acac adsorbed on Si-terminated IrSi(011) (axes b < a < c), acac: acetylacetonate by rev-vdW-DF2 => adsorbate net charge from Bader charge analysis -1.60 e, ΔWF on adsorption, 1.57 nm² per adsorbate -0.22 eV, highest unscaled harmonic adsorbate frequency ω_max 3043 cm^-1
Ru(cymene) adsorbed on Ru(0001), cymene: p-cymene by rev-vdW-DF2 => adsorbate net charge from Bader charge analysis 0.25 e, ΔWF on adsorption, 1.59 nm² per adsorbate -1.05 eV, highest unscaled harmonic adsorbate frequency ω_max 3118 cm^-1
HF adsorbed on hydroxylated wurtzite ZnO(10-10), with 3.0 terminal OH, 3.0 bridging OH and 3.0 H2O per nm², coverage 0.75 per nm², intact by r2SCAN+rVV10 (remark: at best metastable, as a reacted form is lower in r2SCAN+rVV10) => Q_Bader(adsorbate), net -0.08 e, VL shift upon adsorption 0.44 eV
Al-terminated Al3Ti(110) surface with adsorbed Al(CH3CH(CH2)CH3)Cl by rev-vdW-DF2 => adsorbate net charge from Bader charge analysis -0.56 e, ΔWF on adsorption, 1.4 nm² per adsorbate -0.01 eV, highest unscaled harmonic adsorbate frequency ω_max 3000 cm^-1
GaMe3 adsorbed on amorphous Si2N2O with 1.7 NH2, 3.4 OH and 3.4 NH per nm², coverage 0.85 per nm², intact by r2SCAN+rVV10 (remark: one small patch, and a learned potential made the glass; the surface is metastable, as it has a lower form) => Q_Bader(adsorbate), net -0.02 e, VL shift upon adsorption 0.38 eV
SiMe3Cl adsorbed on Si0.5Ge0.5(100)-(2×1), with one H on each dimer atom, coverage 0.82 per nm², intact by r2SCAN+rVV10 (remark: one random arrangement of the alloy) => Q_Bader(adsorbate), net -0.01 e, VL shift upon adsorption -0.31 eV
SiH(NMe2)3 adsorbed on bare NiAl(110), coverage 1.08 per nm², intact by r2SCAN+rVV10 (remark: at best metastable, as a reacted form is lower in r2SCAN+rVV10) => Q_Bader(adsorbate), net -0.21 e, ΔΦ_ads -2.22 eV
SiMe3(OEt) adsorbed on 4H-SiC(0001), with one OH on each top Si atom, coverage 1.02 per nm², intact by r2SCAN+rVV10 (remark: an idealized termination) => Q_Bader(adsorbate), net 0.03 e, VL shift upon adsorption -0.42 eV